Computed values

Formula & Symmetry & Case & Theory & Remark & Semilocal electron affinity [eV] & Semilocal ionisation energy [eV] & measured \\
\hline
K3P & P63/mmc & (10-10) surface & r2SCAN+rVV10 & - & 1.36 & 2.02 & - \\
BaSnF4 & P4/nmm & (001) surface & r2SCAN+rVV10 & - & 2.24 & 6.15 & - \\
jadeite (NaAlSi2O6) & C2/c & (110) surface & r2SCAN+rVV10 & - & 1.57 & 7.95 & - \\
GaNiEr₃S₇(101̄0) surface & P6₃, #173 & - & r2SCAN+rVV10 & 4f levels left out & 4.45 & 5.98 & - \\
HgP₂(0001) surface & P6₃/mmc, #194 & - & r2SCAN+rVV10 & - & 4.53 & 4.98 & - \\
paraelectric lithium niobate(112̄6) surface & - & - & r2SCAN+rVV10 & a learned potential puts a cut that couldn't be used 0.10 J/m² lower; the crystal distorts in a learned potential & 4.47 & 7.47 & LiNbO3 (R3c): electron affinity = 1.5 eV \\
ordered Ga₀.₇₅Al₀.₂₅Sb(110) surface & P4̄3m, #215 & - & r2SCAN+rVV10 & - & 3.94 & 4.74 & - \\
Ag2MoO4 & Fd-3m & (100) surface & r2SCAN+rVV10 & - & 3.83 & 6.18 & - \\
Cd2SbBr & I-42d & (101) surface & r2SCAN+rVV10 & from the mean of two faces 0.3 eV apart & 4.49 & 5.40 & - \\
Pt₂TlSe₃(0001) surface & P3̄m1, #164 & - & r2SCAN+rVV10 & - & 4.21 & 4.49 & - \\
Y₂Pb₂O₇(211) surface & Fd3̄m, #227 & - & r2SCAN+rVV10 & a learned potential puts a cut that couldn't be used 0.29 J/m² lower & 4.28 & 5.80 & - \\
rock salt aluminum nitride(100) surface & - & - & r²SCAN & - & -0.72 & 4.80 & AlN (P63mc): ionisation energy = 9.5 eV (air-exposed epitaxial film, unchanged after sputter and anneal, synchrotron ARUPS); AlN (wurtzite, P63mc): electron affinity = 1.9 eV (298 K) \\
germanium ditelluride (GeTe₂) & Fdd2, #43 & (010) face & r2SCAN+rVV10 & - & 4.49 & 5.29 & - \\
strontium fluorovanadate (Sr₅V₃O₁₂F) & P6₃/m, #176 & (0001) face & r2SCAN+rVV10 & - & 1.74 & 6.16 & - \\
Li3VO4 & Pmn21 & (010) surface & r2SCAN+rVV10 & - & 2.27 & 6.71 & - \\
ZnAlSbTe & R3m & (11-20) surface & r2SCAN+rVV10 & - & 3.37 & 5.10 & - \\
aluminum arsenite (AlAsO₃) & R3̄, #148 & (0001) face & r2SCAN+rVV10 & - & 1.83 & 6.06 & - \\
Zr₂ON₂(201̄) surface & C2/m, #12 & - & r2SCAN+rVV10 & - & 4.17 & 6.30 & - \\
sodium molybdate (Na₂MoO₄) & Fd3̄m, #227 & (100) face & r2SCAN+rVV10 & about 0.7 eV more on a face of like energy & 1.99 & 6.86 & - \\
rubidium aluminate (RbAlO₂) & Fd3̄m, #227 & (111) face & r2SCAN+rVV10 & from the mean of two faces 0.8 eV apart; about 0.7 eV less on a face of like energy; the crystal distorts in a learned potential & 0.50 & 4.81 & - \\
CuIn2AsTe2 & I-4m2 & (001) surface & r2SCAN+rVV10 & - & 4.60 & 4.73 & - \\
uranyl divanadate (U₂V₂O₁₁) & P2₁/c, #14 & (102̄) face & r²SCAN & about 1.0 eV more on a face of like energy & 5.05 & 7.63 & - \\
BaSe₂C₂N₂(001) surface & C2/c, #15 & - & r²SCAN & - & 2.78 & 6.68 & - \\
YCr(BO3)2 & R-3 & (10-14) surface & r2SCAN+U+rVV10 & - & 2.95 & 6.31 & - \\